First-principles data

trigonal Ti8Al4CN3 (P-3m1, No. 164) was studied in DFT-r2SCAN, where its nearest-neighbour Ti–N distance equals 2.08 angstrom, its nearest-neighbour Ti–C distance equals 2.09 angstrom and its nearest-neighbour Ti–Al distance equals 2.82 angstrom. Within r2SCAN+rVV10, triclinic C10H11NTe (P-1, No. 2) is found to have a formation enthalpy of 0.12 eV atom⁻¹. Within r2SCAN+U, BaU4O10 (I4/mmm) is found to have an intraband plasma frequency of 0.97 eV, a root-mean-square Fermi velocity of 1.59 ×10⁵ m/s, a ρλ of 87.4 ×10⁻¹⁶ Ω m², a lowest free-carrier plasma energy of 0.11 eV, a maximum Drude plasma frequency of 1.18 eV and a product of bulk resistivity and mean free path (ρ0λ) along the optimal axis of 58.5 ×10⁻¹⁶ Ω m². orthorhombic Ba-Au-Al compound Ba4Au3Al (Pmm2, No. 25) was studied in DFT-r2SCAN, where its absorptive part of the interband relative permittivity at 0.5 eV equals 59, its absorptive part of the interband relative permittivity at 0.75 eV equals 33, its absorptive part of the interband relative permittivity at 1 eV equals 23, its absorptive part of the interband relative permittivity at 1.25 eV equals 16, its absorptive part of the interband relative permittivity at 1.5 eV equals 16 and its absorptive part of the interband relative permittivity at 2 eV equals 8.2. Within DFT-r2SCAN, Mo3PdPtN (P213) is found to have a principal component of the electric field gradient at the molybdenum site of -5.34 ×10²¹ V/m², an asymmetry parameter of the electric field gradient at Mo of 0.83, an absolute value of the nuclear quadrupole coupling constant of molybdenum of 2.84 MHz, a max. NQR freq. (Mo) of 0.773 MHz, a principal component of the electric field gradient at the nitrogen site of 0.47 ×10²¹ V/m² and an asymmetry parameter of the electric field gradient at N of 0.00. monoclinic Sr-Ni-Sn compound SrNi2Sn2 (C2/m, No. 12) was studied in DFT-r2SCAN (remark: elastically unstable), where its elastic modulus c11 equals 103 GPa, its elastic modulus c12 equals 58.0 GPa, its elastic modulus c13 equals 47.4 GPa, its elastic modulus c22 equals 104 GPa, its elastic modulus c23 equals 46.3 GPa and its elastic modulus c33 equals 92.7 GPa. monoclinic C14H19NO (Pc, No. 7) was studied in r2SCAN+rVV10 shifted to the HSE06 gap, where its refractive index at 589 nm in a direction 28° from the a axis equals 1.68, its real part of the refractive index for E ∥ b at 589 nm equals 1.70 and its principal refractive index at 589 nm (axis inclined 45° to c) equals 1.79. cubic V-Pt-Ga compound V6PtGa (Pm-3, No. 200) was studied in DFT-r2SCAN, where its 450 nm reflectance equals 61 %, its 550 nm reflectance equals 65 %, its 633 nm reflectance equals 66 % and its 650 nm reflectance equals 66 %. Within r2SCAN+rVV10, orthorhombic cesium thallium iodide (Cs2TlI3) (Immm, No. 71) is found to have a nearest-neighbour Tl–I distance of 3.53 angstrom and a nearest-neighbour Cs–I distance of 3.74 angstrom. Ti2ReOs (Fm-3m) was studied in DFT-r2SCAN, where its mean Bader charge on titanium atoms equals 1.43 e, its mean Bader charge on rhenium atoms equals -1.18 e and its mean Bader charge on osmium atoms equals -1.68 e. Within DFT-HSE06, tetragonal rubidium gold carbide (RbAuC2) (P4/mmm, No. 123) is found to have a theoretical smallest valence-to-conduction band separation at the same k-point of 3.09 eV, a theoretical band gap with SOC of 2.60 eV and a theoretical min. direct gap (incl. SOC) of 2.72 eV. tetragonal Sr-Pd-In-Sn compound Sr2PdIn2Sn4 (I4/mmm, No. 139) was studied in DFT-r2SCAN, where its volume per atom equals 27.3 A^3/atom. Within DFT-r2SCAN, hexagonal Sc-Zn-In compound ScZnIn (P63/mmc, No. 194) is found to have a nearest-neighbour Zn–In distance of 2.64 angstrom, a nearest-neighbour Sc–Zn distance of 3.04 angstrom and a nearest-neighbour Sc–In distance of 3.07 angstrom. Fr2AgAmBr6 (Fm-3m) was studied in r2SCAN+rVV10, where its number of 4d electrons per silver atom in filled states equals 9.9, its VBM-referenced center of mass of the occupied Ag 4d partial DOS equals -2.54 eV, its number of 6d electrons per americium atom in filled states equals 2.0, its number of 5f electrons per americium atom in filled states equals 6.3, its VBM-referenced center of mass of the occupied Am 5f partial DOS equals -0.85 eV and its number of 4p electrons per bromine atom in filled states equals 5.5. monoclinic lithium protactinium titanium sulfide (Li2PaTiS4) (P2/m, No. 10) was studied in DFT-r2SCAN, where its absolute local spin moment on Pa including SOC equals 0.83 μ_B and its absolute local spin moment on Ti including SOC equals 1.24 μ_B. Within r2SCAN+rVV10, monoclinic C3H3N5O4 (P21/c, No. 14) is found to have a volume per atom of 10.1 A^3/atom. Within DFT-r2SCAN, monoclinic silver platinum fluoride (Ag3PtF7) (Cm, No. 8) is found to have a r2SCAN Eg w/o SOC of 1.48 eV. Within GW (G0W0@r2SCAN), Bi2Te3 (C2/m) is found to have a theoretical smallest valence-to-conduction band separation at the same k-point of 0.69 eV, a quasiparticle residue at the top of the valence band of 0.73 and a quasiparticle residue at the bottom of the conduction band of 0.77. In the lab, Bi2Te3 (R-3m) shows a smallest direct gap of 0.18 eV. monoclinic C14H18N4O2S2Si (C2, No. 5) was studied in r2SCAN+rVV10, where its electron effective mass along b equals 1.7 m₀, its me* (4° from [001]) equals 2.6 m₀ and its electron effective mass at 4° from the normal to the bc plane equals 25 m₀. orthorhombic calcium chromium hydride (CaCrH5) (Pnma, No. 62) was studied in DFT-r2SCAN, where its absolute value of the nuclear quadrupole coupling constant of chromium equals 7.06 MHz and its max. NQR freq. (Cr) equals 4.01 MHz. Within DFT-r2SCAN, HfNbRu2 (P4/mmm) is found to have a mean Bader charge on hafnium atoms of 1.55 e, a mean Bader charge on niobium atoms of 1.13 e and a mean Bader charge on ruthenium atoms of -1.34 e. Within DFT-HSE06, monoclinic sodium barium cerium selenide (Na2BaCeSe4) (P2/m, No. 10) is found to have a theoretical bandgap energy of 1.55 eV. Within DFT-r2SCAN, orthorhombic Ho-Ni-Al compound Ho2Ni2Al (Immm, No. 71) is found to have an average Bader volume per Ho atom of 17.0 Å^3, an average Bader volume per Ni atom of 20.6 Å^3 and an average Bader volume per Al atom of 15.6 Å^3. Within DFT-r2SCAN, Ti3Se3S (P63/m) is found to have a volume per atom of 20.7 A^3/atom. triclinic titanium oxide (Ti6O7) (P-1, No. 2) was studied in r2SCAN+U, where its electronic density of states at the Fermi level N(EF) equals 0.21 per eV per atom. hexagonal Ba-Rh-Cu compound Ba2RhCu (P63/mmc, No. 194) was studied in r2SCAN+rVV10, where its average Bader volume per Ba atom equals 45.3 Å^3, its average Bader volume per Rh atom equals 27.9 Å^3 and its average Bader volume per Cu atom equals 19.7 Å^3. Within DFT-r2SCAN, triclinic AgMn(SeO4)2 (P-1, No. 2) is found to have an elastic modulus c44 of 22.7 GPa, an elastic modulus c55 of 24.0 GPa, an elastic modulus c66 of 24.9 GPa, an elastic modulus c14 of 6.8 GPa, an elastic modulus c15 of 4.4 GPa and an elastic modulus c16 of 7.1 GPa. cubic Y-Sc-Ni-Rh compound YScNiRh (F-43m, No. 216) was studied in DFT-r2SCAN, where its absorptive part of the interband relative permittivity at 3 eV equals 10 and its absorptive part of the interband relative permittivity at 5 eV equals 7.9. rhombohedral Y-Rh-Cu compound Y3Rh8Cu (R3m, No. 160) was studied in DFT-r2SCAN, where its (ρλ)_max (worst transport axis) equals 15.2 ×10⁻¹⁶ Ω m². Within DFT-r2SCAN, trigonal silver niobium molybdenum oxide (AgNbMoO6) (P-31c, No. 163) is found to have an effective mass of electrons of 1.80 m₀. triclinic rubidium thallium cobalt bromide (RbTlCo2Br8) (P-1, No. 2) was studied in r2SCAN+U+rVV10, where its hole effective mass mh* at 11° to the [110] axis equals 2.4 m₀, its hole effective mass mh* at 15° to the [1−10] axis equals 3.2 m₀ and its hole eff. mass (11° from ab-plane normal) equals 9.1 m₀. Hf2Zr4Sn3C3 (C2/c) was studied in DFT-r2SCAN, where its volume per atom equals 17.8 A^3/atom.